Computed values

Q: What does r²SCAN give for a substitutionally disordered alloy of LaCuxGa1−xO3 (x = 0.375) (R-3c) (remark: The cell didn't keep the structure that is given, since the atoms of one kind of site moved 0.19 Å together, so its values are those of a distorted form)?
A: The mean absolute spin magnetic moment within Cu atomic spheres is 0.88 μ_B and the mean absolute spin magnetic moment within O atomic spheres is 0.06 μ_B.

Task: estimate the r2SCAN+rVV10 with HSE06 band edges result for a neodymium-for-copper substitution in CuGa<sub>2</sub>AsTe<sub>2</sub> (I-4m2) (in the growth that favours it most) (remark: further charges may be stable).
Answer: formation energy (E_F = E_g/2) 3.01 eV

Task: estimate the r2SCAN with HSE06 band edges result for a N_Ga center in Ga3ScN4 (Cm) (2a position (0.5, 0, 0.49), optimal growth conditions for forming this defect) (remark: further charges may be stable).
Answer: formation energy (E_F = E_g/2) 7.07 eV

Q: What does r2SCAN+rVV10 with HSE06 band edges give for a v_Se center in ThCuTlSe3 (Cmcm) (crystallographic site 8f, atomic coordinates (0, 0.37, 0.57)) (remark: further charges may be stable)?
A: The luminescence band width at room temperature for capture of a hole by the defect with charge 0 is 0.41 eV.

Task: estimate the HSE06 result for the (111) surface of Na2Ir(OH)6 (P-1) (ending in 3 H over 3 O, from the bulk band edges).
Answer: electron affinity χ 2.21 eV

Q: What does r2SCAN+rVV10 with HSE06 band edges give for a Li_Sr center in In2Sr3P4 (Pnnm) (Wyckoff site 4g, x = 0.29, y = 0.2, z = 0)?
A: The acceptor ionization energy (-1/0) is 0.02 eV and the (-1/0) level's depth below the conduction band minimum is 1.31 eV.

Q: What does HSE06 give for the (11-20) surface of MgCdSe2 (R3m) (ending in MgCdSe2 over MgCdSe2, from the bulk band edges)?
A: The electron affinity χ is 4.11 eV.

Q: What does HSE06 give for ZnAg2SiO4(10-1) surface (Pc) (terminated by O over 2 O, from the bulk band edges)?
A: The valence band maximum below the vacuum level is 7.22 eV.

Task: estimate the r²SCAN result for PdLaSiN(001) surface (P4/nmm) (terminated by N over La).
Answer: work function 2.11 eV

Q: What does r²SCAN give for Ga8As7P(110) surface (F-43m) (terminated by Ga4As4 over Ga4As3P and, on the other side, terminated by Ga4As3P over Ga4As4)?
A: The average surface energy is 0.73 J/m² and the mean surface stress (f_xx + f_yy)/2 (tension positive) is 0.6 N/m.

Q: What does r2SCAN with HSE06 band edges give for a Mg_Ga center in Ga2Na2GeO6 (C2/m) (remark: further charges may be stable)?
A: The emission linewidth at room temperature for electron capture by the 0 charge state is 0.74 eV.

Task: estimate the r²SCAN result for MoNb15O41(001) surface (C2) (terminated by O over O and Nb and, on the other side, terminated by O over Nb and O).
Answer: average surface energy 1.00 J/m² and mean surface stress (f_xx + f_yy)/2 (tension positive) 0.4 N/m

Task: estimate the r²SCAN result for LiEu4C3N6I3(11-21) surface (P6_3/mmc) (terminated by N over I, Eu, N, LiC2 (out of LiC3), N, Eu, I, N and Eu2I, from the bulk band edges).
Answer: valence band maximum below the vacuum level 2.75 eV

Task: estimate the r²SCAN result for a v_Sc (q = 0) center in discandium trisulfide (Fddd) (16g (0.12, 0.12, 0.04), scandium-rich growth).
Answer: defect formation energy without geometry optimisation 9.67 eV

Task: estimate the r2SCAN+rVV10 result for La4Se3S(110) surface (Cmmm) (terminated by a half-occupied layer of Se over 2 La).
Answer: work function 4.10 eV

Task: estimate the r²SCAN result for Fe2CaSi2(103) surface (I4/mmm) (terminated by Fe over Si).
Answer: site-projected magnetic moment of the outermost Fe atoms 2.57 μ_B

Q: What does HSE06 give for K2In2B2P4O18H2(001) surface (P-1) (terminated by O over K, from the bulk band edges)?
A: The electron affinity χ is 1.99 eV.

Q: What does r²SCAN give for a neutral Ge vacancy in Sc3Co2Ge3 (Cmcm) (site 8f at 0 0.12 0.04, Ge-rich)?
A: The ΔE_f is 2.83 eV.

Q: What does r²SCAN give for a small electron polaron in Bi3SbO7 (P-1)?
A: The polaron binding energy is 0.17 eV, the energy level below the conduction band minimum is 1.20 eV and the distortion energy E_dist is 1.03 eV.

Q: What does HSE06 give for ScLiS2(0001) surface (R-3m) (terminated by a half-occupied layer of Li over S, from the bulk band edges)?
A: The valence band maximum below the vacuum level is 4.77 eV.

Q: What does r2SCAN with HSE06 band edges give for a F_O center in Mo4BiCs5O16 (C2/c) (crystallographic site 8f, atomic coordinates (0.2, 0.44, 0.49))?
A: The number of unpaired electrons in the +1 charge state is 0.00, the number of unpaired electrons in the 0 charge state is 1 and the number of unpaired electrons in the -1 charge state is 0.00.

Q: What does HSE06 give for a random alloy of Cu3Sb0.125As0.875S4 (I-42m)?
A: The calculated E_g (with SOC) is 0.69 eV, the calculated direct gap E_g^dir is 0.81 eV and the calculated band-gap bowing is 0.06 eV.

Q: What does r2SCAN with HSE06 band edges give for a H_i center in calcium magnesium nitride (P-3m1) (remark: further charges may be stable)?
A: The (-1/+1) level relative to the valence band maximum is 2.38 eV and the (-1/+1) level's depth below the conduction band minimum is 0.87 eV.

Q: What does r²SCAN give for a v_Sc (q = 0) center in ScY3O6 (Ia-3) (at the Sc-rich extreme)?
A: The defect formation energy without geometry optimisation is 15.76 eV and the ΔM_tot is 1 μ_B.